First-principles data

With rVV10, we obtain for a nanosheet of Sb2Te5 (space group No. 12) (3-layer slab) an ionization potential of 5.02 eV. With SCAN, we obtain for the (110) facet of Sr2HgAsSb (space group No. 36) (8.8-Å-thick slab) an ionization potential of 2.95 eV. With DFT (PBEsol), we obtain for the (001) facet of TiRuO3 (titanium ruthenium oxide) (space group No. 11) (13.4-Å-thick slab) an ionization potential of 5.21 eV. Calculations on a nanosheet of TiSnPtS6 (titanium tin platinum sulfide) (space group No. 146) (layer number N = 1) with mTASK (remark: doubtful) yield an ionization potential of 6.83 eV. With DFT (PBEsol), we obtain for the (010) facet of Zn4SSe3 (space group No. 8) (9.8-Å-thick slab) an ionization potential of 5.74 eV. Calculations on the (11-20) facet of LaOH (space group No. 166) (4.0-Å-thick slab) with HISS yield an ionization potential of 5.64 eV. With DFT-LDA, we obtain for the (110) facet of Ca2AuBi intermetallic (space group No. 225) (10.6-Å-thick slab) an ionization potential of 3.58 eV. Calculations on the (110) facet of RbNa2Bi intermetallic (space group No. 225) (11.3-Å-thick slab) with HSE06 hybrid DFT yield an ionization potential of 2.84 eV. Calculations on V(I) (q = 0) in a sheet of AcTlI (actinium thallium iodide) (simulation box of 24 atoms) with DFT (PBEsol) (remark: doubtful) yield an ionization potential of 3.63 eV. Calculations on the (11-20) facet of CsLiTlBi intermetallic (space group No. 160) (7.3-Å-thick slab) with optB88-vdW yield an ionization potential of 3.27 eV. Calculations on the (110) facet of Zr2Pt2GaBi intermetallic (space group No. 122) (8.9-Å-thick slab) with HSEsol+SOC yield an ionization potential of 4.03 eV. With DFT (PBEsol), we obtain for the (010) facet of GeSi2O6 (space group No. 15) (11.1-Å-thick slab) an ionization potential of 6.31 eV. With PBEsol+D3, we obtain for the (11-20) facet of RbMgSbBr6 (space group No. 149) (10.6-Å-thick slab) an ionization potential of 6.32 eV. With HSE06+D3, we obtain for a nanosheet of CaFAt (space group No. 129) (3-layer slab) an ionization potential of 6.31 eV. Calculations on the (110) facet of Hg2STe (space group No. 122) (8.8-Å-thick slab) with r2SCAN+SOC yield an ionization potential of 5.38 eV. With HSE06 hybrid DFT, we obtain for a neutral Li vacancy in a sheet of LiSnBr3 (20-atom cell) (remark: doubtful) an ionization potential of 6.28 eV.